rev-vdW-DF2 predicts that H2 adsorbed on Ir(111) precovered with 2.9 PF3 per nm² (1.03 nm² cell) has an intra-adsorbate H–H bond length of 0.75 angstrom.
HSE06 + Boltzmann transport with a constant mean free path predicts that LuB12 (space group Fm-3m) (r2SCAN structure) (remark: the same calculation in r2SCAN missed its lab check) has an ordinary low-field Hall coefficient R_H at 295 K (negative for electrons) of -4.66 ×10⁻¹⁰ m³/C.
RPBE//rev-vdW-DF2 gives the reaction cyclo[C(CHCH3)CHCHCHCH]* → cyclo[C(CHCH2)CHCHCHCH]* + H* on Mo(110) a forward activation barrier from the adsorbed reactant of 0.39 eV and a transition-state energy referenced to the vapor-phase reactant of -1.42 eV.
rev-vdW-DF2 gives subsurface C_i in PtSi(011) (Si termination) (axes b < a < c, 1.3 C atoms/nm², most stable site up to 2.37 Å deep) (remark: a host atom moved far off its site) a C vib. freq. (fixed host, min. of 3 modes) of 473 cm⁻¹, a C vibrational frequency (second highest of three modes, frozen lattice) of 633 cm⁻¹ and a ν_max(C) (highest of 3 modes, fixed host) of 746 cm⁻¹.
B2GP-PLYP-D3(BJ)//ωB97X-D3(BJ) gives the gas-phase dissociative ionization e⁻ + AlMe2(CH2tBu) → AlMe(CH2tBu) + CH3⁺ + 2 e⁻ (remark: not checked against measurements) a thermochemical reaction threshold ΔE(0 K) of 13.21 eV.
optB88-vdW//rev-vdW-DF2 gives scission of surface-bound SiH3SiH2 into surface-bound SiH3 and SiH2 on the Ni/Si termination of NiSi(111) (remark: not checked against measurements) a ΔE_rxn (species adsorbed separately) of -0.55 eV.
transition-state theory on r2SCAN+rVV10 predicts that the reaction Ru(tmm)(CO)3 → Ru(tmm)(CO)2* + CO* (Ru(tmm)(CO)3 = tricarbonyl(trimethylenemethane)ruthenium) at a full inhibitor layer of butylamine (bound by BuNH2 → C4H10N* + ½ H2; 6.1 per nm²) on bare Cu(111) (1.48 nm² cell, gas at 10 Pa) (remark: not checked against measurements; a surface atom is drawn up, over an unknown barrier; from a constrained structure, not a true saddle; with estimated vibrations) has a log10 of the prefactor of the reaction from the adsorbed state in s⁻¹ at 250 °C of 13.0 and a lg(k/s⁻¹) for the reaction starting from the adsorbed state, 250 °C of -33.1.
HSE06-D3(BJ)//r2SCAN+rVV10 gives the reaction PH3(g) → PH2* + H* (dissociative adsorption; PH2 goes to the Ga atom and H to the P atom) at two bonded surface atoms (bare Ga and bare P) on clean (110)-oriented In0.5Ga0.5P surface (1.36 nm² surface cell) (remark: not checked against measurements; one random arrangement of the alloy) an E_ads before reaction (negative = bound) of -0.93 eV and an E_rxn (product vs. separated reactants) of -0.95 eV.
r2SCAN-D4/SMD//B3LYP-D4 with no outer waters predicts that the aqueous conversion of [TaF4(OH)(H2O)] (octahedral, singlet) to [TaF4(OH)(H2O)2] (capped trigonal prismatic, singlet) (liquid water as the balancing species) (remark: not checked against measurements) has a Gibbs energy change under standard-state conditions at 25 °C of 18.9 kJ mol⁻¹.
DFT-r2SCAN gives a Zn atom (bonded to 5 O; 2.32 Å from the defect) at an O vacancy (charge +2; the missing O was bonded to 3 Ga and 1 Zn; nearest metals Ga at 2.1 Å, Zn at 2.3 Å, Ga at 2.4 Å, Ga at 2.4 Å and Ga at 3.1 Å) in amorphous InGaZnO4 with a low mass density of 5.53 g cm⁻³ (remark: such values missed their lab check; a learned potential made the glass; the sign means little, as η is near 1) a QCC C_Q for Zn-67 of 27.0 MHz and an electric field gradient asymmetry parameter of 0.93.
ωB97M-V//PBE0-D3(BJ) gives the gas-phase reaction PH2(tBu) + HF → PH(tBu)F + H2 (remark: not checked against measurements; the barrier from the reactants' complex may be much higher) a one-step activation enthalpy at 298 K relative to the separated reactants of 232.9 kJ mol⁻¹, an apparent Gibbs free energy barrier of the single step at 298 K and 1 bar, relative to infinitely separated reactants of 273 kJ mol⁻¹, an apparent Gibbs free energy barrier of the single step at 500 K and 1 bar, relative to infinitely separated reactants of 301 kJ mol⁻¹ and an apparent Gibbs free energy barrier of the single step at 700 K and 1 bar, relative to infinitely separated reactants of 329 kJ mol⁻¹.
ωB97M-V/SMD//B3LYP-D4 gives the first intermediate in the aqueous oxidation of the In-N bond of In(OH)2(H2O)-NH2 (a cluster model of InN) by Br2 (3 further explicit waters, etchant at 1 mol/L, multistep oxidation; at this point: with the bond whole and no new group other than water on the metal) an In-N Wiberg bond order (bond to the leaving group) of 0.40, a charge of the central In in Knizia's intrinsic atomic orbital scheme of 1.60 e and an IAO charge on the leaving N of -0.80 e.
RPBE ΔSCF on r2SCAN+rVV10 geometries predicts that a surface Co atom (bonded to 9 Co, and to Cl of the adsorbate; 0.1 Å above the adsorbate-free surface's top heavy atom; one of 2 alike) beside intact adsorbed MoO2Cl2 on uncovered (0001) face of cobalt (at a coverage of 1.19/nm²) (remark: its lab check passed, but had no case like this; partly dissociated, with a bond stretched by over 18%; its calibration, in a metal, may not carry over; at best metastable, as a reacted form is lower; about the mean of a spin-split line) has a Co 2p3/2 binding energy (referenced to the Fermi level, calibrated to one measured line) of 778.08 eV.
HSE06-D3(BJ)//r2SCAN+rVV10 predicts that the etch step (*O)3Si(OH) + SF4(g) → (*O)3SiF + SF3(OH)(g) (SF4 replacing OH) on amorphous SiO2 with an OH coverage of 4.1 nm⁻² (initial Si site coordination: 4 O at 1.59/1.61/1.64/1.65 Å, A_cell = 1.45 nm²) (remark: not checked against measurements; one patch of a glass that a learned potential made; one site of one small amorphous model; the surface is metastable, as it has a lower form) has an E_ads before reaction (negative = bound) of -0.44 eV, an energy of the separated products relative to the separated reactants of -0.35 eV, an energy of reaction at the most favorable site found, from isolated reactants to desorbed products of -0.55 eV and a reaction energy before product desorption, relative to the separated reactants of -0.58 eV.
DFT-HSE06 predicts that interstitial Fe in beta-MoSi2 (space group P6222) (with the pure elements as reservoirs) (remark: an unsure finite-size correction; a lower state may be missing; a hybrid suits this metal reservoir poorly; not checked against measurements) has a midgap formation energy of 3.84 eV, a thermodynamically stable charge state at E_F = E_VBM + E_g/2 of -2 e, a formation energy at the VBM for charge state -1 of 4.16 eV and a formation energy at the VBM for charge state -2 of 4.38 eV.
ωB97M-V//ωB97X-D3(BJ) gives the gas-phase ion-pair formation e⁻ + SiEtF3 → SiF3⁻ + C2H5⁺ + e⁻ (remark: not checked against measurements) a thermochemical reaction threshold ΔE(0 K) of 9.69 eV.
ωB97X-D3(BJ) gives gaseous MoHCl⁺ (sextet, rearranged, cation of: chlorohydridomolybdenum) a Mo–H distance of 3.122 angstrom, a Mo–Cl distance of 2.556 angstrom and an angle between the Mo–Cl and Mo–H bonds of 24 °.
r2SCAN-D4//PBE0-D3(BJ) predicts that the gas-phase reaction InMe2(NHEt) → InMe2(NH2) + C2H4 (remark: not checked against measurements) has a 298 K reaction enthalpy of 69.1 kJ mol⁻¹.
DFT-HSE06 predicts that a Ge vacancy near the interface of SiO2 on relaxed Si0.75Ge0.25(001) (7.9 Å into Si0.75Ge0.25 from interface 1, local environment 1 Ge + 3 Si) (remark: one site in one model; this method missed its lab check) has a Fermi contact coupling of 29Si at the atom carrying the most spin, charge state -3 of -451.5 MHz.
transition-state theory on optB88-vdW//r2SCAN+rVV10 predicts that the reaction O-H* + MoOF4 → O-MoOF3* + HF on OH/NH-covered β-Si3N4(0001), with 6.0 OH nm⁻² and 6.0 NH nm⁻² (surface cell area 1.50 nm², p = 10 Pa) (remark: r2SCAN+rVV10 missed its lab check on sticking probabilities; from a constrained structure, not a true saddle; the slab has a lower form; with estimated vibrations) has a log10 of the reaction probability at 250 °C of -4.7.
rev-vdW-DF2 gives SiCl2I2(ads) → SiClI2(ads) + Cl(ads) on Si-terminated tetragonal WSi2(112) (remark: further bonds break past the saddle) a transition-state Cl–Si bond length for the bond being broken of 3.34 angstrom, an imaginary frequency of the transition state (magnitude, rigid slab) of 73 cm⁻¹, a total net Bader charge of the adsorbed species in the TS geometry of -1.21 e and a zero-point energy correction to the forward activation energy of -0.01 eV.
r2SCAN-D4/SMD//B3LYP-D4 predicts that the aqueous cleavage of the Ge-Si bond of Ge(SiH3)2(OH)-SiH3 (a cluster model of SiGe) by OH⁻ (3 further explicit waters, etchant at 1 mol/L, an alternative to the lowest path found, associative path) (remark: this method missed its lab check; rough, as a constrained structure stands in for a saddle; ωB97M-V's barriers for Ge and SiGe are far above those from measured etch rates) has a maximum Gibbs energy rise from the reactants or any minimum to a later transition state at 25 °C of 88.7 kJ mol⁻¹.
ωB97M-V/C-PCM//B3LYP-D4 predicts that the aqueous cleavage of the Si-Si bond of Si(SiH3)(OH)2-SiH3 (a cluster model of silicon) by HF with H3O⁺ (3 further explicit waters, etchant at 1 mol/L, its parts already together, associative path) (remark: this method missed its lab check; the change with temperature is unreliable) has a log10 of the reaction rate per bond in 1/s from the Eyring equation at 80 °C with the preassociated etchant complex at 1 M of -5.4.
r2SCAN+rVV10//rev-vdW-DF2 gives *AlCl2 → *AlCl + *Cl on Al3Ti(110) (Al-terminated) (remark: this method puts whole depositions too far uphill) a ΔE_rxn (species adsorbed separately) of 0.35 eV.
HSE06 on r2SCAN+rVV10 geometries predicts that zinc blende GaN with As on 8.33% of the anion sites (relaxed lattice, Ga48N44As4 simulation cell) (remark: not checked against measurements) has a valence band offset relative to the wurtzite phase (anion-aligned) of 0.28 eV and a conduction band minimum relative to that of the wurtzite phase, anion-aligned of -0.31 eV.
DFT-r2SCAN gives an In atom (bonded to 4 O and 1 H; to 4 O without the defect; 2.01 Å from the defect) at interstitial H (charge -1; as H on metal; nearest metals Zn at 1.7 Å, In at 2.0 Å, Zn at 2.4 Å, Ga at 3.2 Å and In at 3.2 Å) in amorphous multicomponent oxide with In, Ga and Zn cations in a mole ratio of 4:2:3 (remark: not checked against measurements; a learned potential made the glass; usually not the lowest form at this charge; without the cell's charged background, about 0.2 eV higher per unit of positive charge; with the core hole its sign may differ) an initial-state chemical shift of the In 1s binding energy from its mean in the defect-free film of -0.49 eV and an initial-state In 1s core-level binding energy shift relative to the same atom in the defect-free structure of -0.21 eV.
ωB97X-D3(BJ) gives gaseous TiOCl2⁻ (doublet, anion of: dichlorooxotitanium) a harm. freq. (mode 1/6, ascending) of 99 cm⁻¹, a harm. freq. (mode 2/6, ascending) of 116 cm⁻¹, a harm. freq. (mode 3/6, ascending) of 190 cm⁻¹, a harm. freq. (mode 4/6, ascending) of 307 cm⁻¹, a harm. freq. (mode 5/6, ascending) of 412 cm⁻¹ and a harm. freq. (mode 6/6, ascending) of 1014 cm⁻¹.
CCSD(T)//ωB97X-D3(BJ) gives the ionizing collision of an electron with a free MoOS2 molecule producing MoS2 + O⁺ + 2e (remark: not checked against measurements; some of this molecule's thresholds have a large triples correction) a thermochemical reaction threshold ΔE(0 K) of 19.48 eV.
DFT-r2SCAN predicts that Zn/Hf co-substituted wurtzite Al0.67Sc0.33N with cation-site fractions of 8.33% Zn and 8.33% Hf (zero pressure, one Al24Sc16Hf4Zn4N48 SQS) has a low-frequency dielectric constant for E ⊥ c, clamped cell of 10.17 and a low-frequency dielectric constant for E ∥ c, clamped cell of 15.72.
scalar-relativistic PBE0 predicts that a pair of neutral N and Ir atoms in vacuum (energies in the center-of-mass system, collision at zero impact parameter, lowest state found) (remark: not checked against measurements) has a distance of closest approach r_0 at E = 300 eV of 0.666 angstrom, a distance of closest approach r_0 at E = 1000 eV of 0.4667 angstrom and a distance of closest approach r_0 at E = 3000 eV of 0.3146 angstrom.
r2SCAN+rVV10 predicts that an isolated slab with 5 metal-atom layers built from bulk ferroelectric Pca21 ZrO2 in the (111) orientation (polar axis: c, biaxial strain: -3%, adsorbates: none, face labels: by as-cut polarization) (remark: not checked against measurements; the film left that phase as it relaxed, and what it became depends on the search) has an average bond length d_avg of O coordinated to 3 metal atoms at the surface with negative polarization charge of 2.20 angstrom, a mean Bader charge on O atoms coordinated to 3 cations on the negatively poled surface of -1.34 e, an average bond length d_avg of O coordinated to 4 metal atoms at the surface with negative polarization charge of 2.19 angstrom and a mean Bader charge on O atoms coordinated to 4 cations on the negatively poled surface of -1.34 e.
TASK predicts that an O vacancy whose neighbors include 2 N in place of 2 O, near the interface of a-SiO2 on a-InGaZnO4 (1.2 Å deep in a-InGaZnO4, measured from interface 2) (remark: one site in one model; one charge is only metastable; the glass itself may hold the carrier; the same calculation in HSE06 missed its lab check) has a defect level (+1/0) above E_V of a-InGaZnO4 of -0.26 eV and a defect level (0/-1) above E_V of a-InGaZnO4 of 2.56 eV.